DFT results

BLYP predicts that the MnFe6 (100) surface (C2/m, monoclinic) (8.7 Å film) (remark: doubtful: it includes the strain energy of another functional's geometry) has a surface energy of 2.10 J/m2.
DFT-r2SCAN predicts that the GeSi2N4 (010) surface (P21/m, monoclinic) (7.4 Å film) has a calculated band gap of 1.29 eV.
rev-vdW-DF2 predicts that Ge8S4TeSe3 (Cm) has a density of 4.877 g/cm³, a mean distance to the nearest neighbour of 2.497 Å, a lattice constant a of 8.800 Å, a lattice constant b of 7.657 Å, a lattice constant c of 11.71 Å and a β of the conventional cell of 112.1 °.
SevenNet-l3i5 (machine-learned potential) predicts that the zinc monoxide (10-10) surface (8.5 Å film) has a surface energy of 0.84 J/m2.